Computed values

Calculations on Pb2Cu(OH)4Cl2 (P4mm) with constrained RPA (on PBEsol's bands without spin) yield an ion-to-ion electron-transfer cost over the orbitals' spread due to hopping of 5.63, a cRPA U/W ratio of the frontier d bands of 4.58 and a partially screened Coulomb interaction U of the frontier d bands (cRPA) of 3.7 eV.